MACE-MPA-0+D3(BJ) (machine-learned potential) run on ZrHfSr2O6 in I4/m finished: energy of mixing ΔE_mix (reference states: SrHfO3 and SrZrO3, both in space group I4/mcm) = 0.948 meV per atom